Sc2GeSe [P4/mmm], temperature: 300 by r2SCAN+rVV10 (remark: without scattering by electrons; metallic, and in good metals electrons carry most of the heat; the lattice part leaves out scattering by electrons, so may be too high) → maximum directional lattice thermal conductivity at 300 K from the Boltzmann transport equation with r2SCAN 35.69 W/m·K, κ$_L$ (avg., isotopically pure, 300 K, r2SCAN-BTE) 38.70 W/m·K, a-axis lattice thermal conductivity at 300 K (r2SCAN, phonon BTE) 32.89 W/m·K, b-axis κ$_l$ at T = 300 K obtained by solving the BTE with the r²SCAN functional 32.89 W/m·K, phonon thermal conductivity along the c axis at 300 K from r2SCAN Boltzmann transport calculations 35.69 W/m·K
VZn$_2$N$_3$ [Cmc2$_1$] by r2SCAN → maximum directional lattice thermal conductivity at 300 K from the Boltzmann transport equation with r2SCAN 28.62 W/m·K, κ$_L$(isotopically pure)/κ$_L$(natural) − 1 (r2SCAN, 300 K) 3.6 %
chalcopyrite ZnSiP2 [I-42d], temperature: 300 by r2SCAN → maximum directional lattice thermal conductivity at 300 K from the Boltzmann transport equation with r2SCAN 27.95 W/m·K, κ$_L$ (avg., isotopically pure, 300 K, r2SCAN-BTE) 28.66 W/m·K, four-phonon scattering rate of heat-carrying phonons normalized to their total rate at 300 K (Boltzmann equation, r2SCAN functional) 6.0 %, phonon mean free path at 50% cumulative lattice thermal conductivity at 300 K (BTE, r2SCAN) 517.2 nm, a-axis lattice thermal conductivity at 300 K (r2SCAN, phonon BTE) 27.57 W/m·K, b-axis κ$_l$ at T = 300 K obtained by solving the BTE with the r²SCAN functional 27.57 W/m·K
Hf$_2$Ba$_3$O$_7$ [I4/mmm] by r2SCAN+rVV10 → maximum directional lattice thermal conductivity at 300 K from the Boltzmann transport equation with r2SCAN 5.21 W/m·K, gain in phonon thermal conductivity at 300 K on removing isotope scattering (r2SCAN with a dispersion correction) 0.2 %
kesterite ZnAg$_2$GeS$_4$ [I$\bar{4}$] by r2SCAN+rVV10 → maximum directional lattice thermal conductivity at 300 K from the Boltzmann transport equation with r2SCAN 0.72 W/m·K
In$_6$PtGe$_2$O$_9$ [Fm$\bar{3}$m] by r2SCAN → maximum directional lattice thermal conductivity at 300 K from the Boltzmann transport equation with r2SCAN 2.08 W/m·K
CuGa2AsSe2 [I-4m2] by r2SCAN+rVV10 → maximum directional lattice thermal conductivity at 300 K from the Boltzmann transport equation with r2SCAN 11.77 W/m·K
TiSiO$_4$ [Cmmm] by r2SCAN → maximum directional lattice thermal conductivity at 300 K from the Boltzmann transport equation with r2SCAN 34.88 W/m·K